| formula | symmetry | system | theory | remark | result | experimental value |
|---|---|---|---|---|---|---|
| PtCu15 | P-6m2 | - | PBEsol | - | formation energy 0.0 eV per atom | - |
| rhombohedral Cd₂BO₃F | No. 167 | - | PBEsol | - | bulk modulus 67 GPa | - |
| rhombohedral Cr₅Al₂CN₂ | No. 166 | spin-polarized, FM | r2SCAN | - | density of states within about 0.4 eV of the Fermi level 0.452 states/eV per atom; spin polarisation near the Fermi level 4.15 %; largest spin moment on one atom 2.521 μB | - |
| tetragonal TiRu₂Ni | No. 123 | - | LDA | - | volume 13 Å³ per atom | - |
| rhombohedral ordered Sn₀.₇₅Ge₀.₂₅Se | No. 160 | - | PET-MAD-S 1.6 (machine-learned potential) | - | shear modulus (Hill average) 9.58 GPa; Young's modulus (Hill average) 23.27 GPa; elastic constant C11 29.52 GPa; elastic constant C12 4.86 GPa; elastic constant C13 9.67 GPa; elastic constant C33 16.88 GPa | - |
| monoclinic C₂₂F₁₄ | No. 12 | - | PBEsol+D3(BJ) | doubtful | mean electron effective mass 1.49 electron masses | - |
| monoclinic Pd₂Cu₅ | No. 15 | - | vdW-DF2 | - | density of states within about 0.4 eV of the Fermi level 0.303 states/eV per atom | - |
| orthorhombic Ag₁₂CuAu | No. 65 | under uniaxial strain of -0.5% in the [100] direction | PBEsol | - | density of states within about 0.4 eV of the Fermi level 0.265 states/eV per atom | - |
| tetragonal CdCoO₂ | No. 129 | - | SevenNet-l3i5 (machine-learned potential) | not the ground state | lowest optical phonon at the zone centre (negative if imaginary) 62.46 cm⁻¹ | - |
| trigonal Ge₃S₅Te | No. 156 | - | r2SCAN+rVV10 | - | density 4.461 g/cm³; mean distance to the nearest neighbour 2.472 Å; lattice constant a 3.431 Å; lattice constant c 18.46 Å; mean distance from the Ge site to its first shell of neighbours 2.408 Å | - |
| tetragonal Mg₂CuAlTe₄ | No. 121 | - | PBEsol | - | bulk modulus 45 GPa | - |
| monoclinic SrHg₂InBi | No. 12 | under biaxial strain of +2% in the (010) plane, other dimensions fixed | PBEsol | doubtful | density of states within about 0.2 eV of the Fermi level 0.279 states/eV per atom | - |
| orthorhombic PbAu₂SiSe₄ | No. 23 | - | BLYP | - | computed smallest direct gap 1.569 eV | - |
| monoclinic CdSnSTe | No. 11 | - | PET-OMat-S (machine-learned potential) | - | volume 27 Å³ per atom | - |
| Ca3Zn3Cd | Imm2 | - | HISS | - | volume 26 Å³ per atom | - |
| orthorhombic Ba₄MnCuSi₆ | No. 42 | - | r2SCAN | not the ground state | longitudinal speed of sound in a polycrystal 4.940 km/s; transverse speed of sound in a polycrystal 3.019 km/s; elastic Debye temperature 335.2 K | - |
| orthorhombic Hf₂SSeTe₂ | No. 25 | external pressure of 1.5 GPa | BEEF-vdW | - | volume 28 Å³ per atom | - |
| hexagonal TiPo | No. 194 | - | r2SCAN | without LO-TO splitting | highest zone-center phonon frequency 227 cm⁻¹ | - |
| orthorhombic Sn₂Cd₃Se₂Te₃ | No. 44 | - | PBEsol | - | volume 27 Å³ per atom | - |
| orthorhombic PNS₂Cl₆ | No. 71 | - | r2SCAN+D3(BJ) | - | computed band gap 1.8 eV | - |
| monoclinic RuO₄ | No. 15 | [100] axis strained by +1.5%, remaining dimensions unchanged | r2SCAN+D3(BJ) | - | mean distance to the nearest neighbour 1.689 Å; shortest distance from Ru to its first shell of neighbours 1.688 Å; longest distance from Ru to its first shell of neighbours 1.689 Å | - |
| Sc2SeTe2 | R-3m | - | r2SCAN+rVV10 | - | formation energy -1.6 eV per atom | - |
| triclinic C₃₀H₂₀ | No. 2 | external pressure of 2 GPa | rVV10 | doubtful: the cell isn't fully relaxed | mean electron effective mass 2.51 electron masses | - |
| SnClI3 | P63mc | - | GW (G₀W₀@r2SCAN) | - | computed smallest direct gap 4.110 eV | - |
| hexagonal BaAgBi | No. 194 | under biaxial strain of +3% in the (112̄0) plane, other dimensions fixed | PBEsol | - | mean distance to the nearest neighbour 3.147 Å; shortest distance from Ba to its first shell of neighbours 3.695 Å; longest distance from Ba to its first shell of neighbours 3.768 Å | - |
| TaSSe | - | sheet | PET-OMat-S (machine-learned potential) | - | lowest optical phonon at the zone centre (negative if imaginary) 156.5 cm⁻¹ | - |
| hexagonal UPtIn | No. 189 | - | PBEsol | - | net magnetic moment 0.7 μB per atom | saturation moment per atom = 0.0833 μB (Fe2P type, polycrystal, 4.2 K, spontaneous moment) |
| tetragonal Pu₂Rh₂In | No. 127 | under uniaxial strain of +2.4% in the [100] direction | HISS | - | net magnetic moment 2.0 μB per atom | - |
| monoclinic MnFe₆ | No. 12 | under uniaxial strain of +2% in the [010] direction | PBEsol | not the ground state; doubtful | net magnetic moment 0.5 μB per atom | - |
| Pb3Ge2Sn | I-4m2 | - | PBEsol | without LO-TO splitting | highest zone-center phonon frequency 199 cm⁻¹ | - |
| rhombohedral ScHf₂Ru₉ | No. 166 | keeping the ScHf₂Fe₉ lattice | r2SCAN | - | density of states within about 0.4 eV of the Fermi level 1.006 states/eV per atom | - |
| Pd2AgCu2In | P-6m2 | at 12 GPa | r2SCAN | - | density of states within about 0.2 eV of the Fermi level 0.331 states/eV per atom | - |